DFT results

| Crystal | Space group | System | Method | Result | lab value |
|---|---|---|---|---|---|
| Mg2Cd2SeTe3 | Fmm2, #42 | - | GW (G0W0@HSE06) | calculated lowest direct bandgap 2.689 eV | - |
| InAlP2 | I-42d, #122 | -1.5% biaxial strain parallel to (001) | HSE06 hybrid DFT | calculated lowest direct bandgap 2.424 eV; strain energy 3.849 meV per atom; average in-plane stress (σxx + σyy)/2 (tensile > 0) -1.824 GPa | Al0.5In0.5P (alloy, F-43m): smallest direct gap 2.61 eV (film, 6e+17 carriers per cm³, p-type cladding layer in laser structure, photoreflectance) |